Computed values

Within r2SCAN meta-GGA, NiCo3Se2S6 in C2/m (remark: doubtful: it includes the strain energy of another functional's geometry) is found to have a Co3NiSe8–Co3NiS8 mixing energy (C2/m endmembers as reference) of 4.707 meV atom⁻¹.
NiCo3Se4S4 in C2/m was studied in HSE06 hybrid DFT (remark: doubtful: it includes the strain energy of another functional's geometry), where its Co3NiSe8–Co3NiS8 mixing energy (C2/m endmembers as reference) equals -3.896 meV atom⁻¹.